Simulation summary

At the r²SCAN+rVV10 level, the (001) surface of Y5AlTe4 (space group I4/m) (ending in Y5AlTe4 over Y5AlTe4) shows a perpendicular relaxation of the outermost tellurium atoms away from the slab's central plane of 0.21 angstrom and a perpendicular relaxation of the outermost aluminum atoms away from the slab's central plane of 0.12 angstrom.
At the r²SCAN+U level, the (100) surface plane of Sr2Co(PO4)2 (space group No. 14) (top layer half a plane of Sr2O2, then PO) shows a perpendicular relaxation of the outermost strontium atoms away from the slab's central plane of -0.24 angstrom and a perpendicular relaxation of the outermost oxygen atoms away from the slab's central plane of 0.12 angstrom.
At the DFT (r2SCAN) level, the (001) surface of Li2La2Ti3O10 (space group I4/mmm) (ending in half a plane of Li over O) shows a perpendicular relaxation of the outermost lithium atoms away from the slab's central plane of -0.50 angstrom.
At the r²SCAN with HSE06 band edges level, the point defect Zn_Ga in hexagonal Ga2S3 (on the 6a site, fractional coordinates 0.01, 0.33, 0) (remark: further charges may be stable) shows a PL band width W(300 K) for electron capture by the 0 state of 0.37 eV.